Calculated properties

SiO$_2$ (silicon dioxide) (P1, no. 1), Nb-for-Si substitution (site 2 of 4), sublattice concentration 1/16 by DFT-HSE06 -> calculated max. energy gap near E$_F$ 4.049 eV, calculated energy gap between occupied and unoccupied states 2.714 eV, net spin magnetization integrated over the cell 1 Bohr magnetons, highest spin magnetic moment among all atomic sites 0.475 Bohr magnetons; vs experiment: undoped SiO2 (phase not stated): band gap 9.0 eV (300 K)
Ca3Zn2Ge4 (C2/m), (010) surface, 4.2 Å film by DFT-r2SCAN -> average DOS within approximately ±0.2 eV of the Fermi level 0.466 states/eV per atom
ordered CrSn$_{0.5}$Si$_{1.5}$ (C2, no. 5) by r2SCAN0 (remark: doubtful) -> calculated energy gap 1.13 eV
chalcopyrite cadmium germanium diphosphide, Na-for-Cd substitution, sublattice concentration 1/10 by DFT-r2SCAN -> calculated max. energy gap near E$_F$ 1.284 eV, calculated energy gap between occupied and unoccupied states 0.000 eV; vs experiment: undoped CdGeP2 (I-42d): band gap 1.8 eV (0 K)
P$_3$Se$_2$TeY$_6$ (P$\bar{1}$, no. 2), As-for-P substitution (site 2 of 2), sublattice concentration 1/9 by DFT (LDA) -> average DOS within approximately ±0.4 eV of the Fermi level 0.331 states/eV per atom
Ga$_6$MgZr (P4/mmm, no. 123), neutral missing Mg atom, 32-atom supercell, elemental reference states by DFT (LDA) (remark: doubtful: it includes the strain energy of another functional's geometry) -> defect formation enthalpy ΔH$_f$ 0.50 eV
Mo$_2$TaW (P4/mmm, no. 123), neutral W-on-Mo antisite, supercell of 32 atoms by DFT-r2SCAN -> average DOS within approximately ±0.4 eV of the Fermi level 0.443 states/eV per atom
AsSe$_5$Y$_6$(010) (C2/m, no. 12), thickness t = 18.1 Å by HSE12s (remark: doubtful: it includes the strain energy of another functional's geometry) -> surface energy per unit area 0.88 J m-2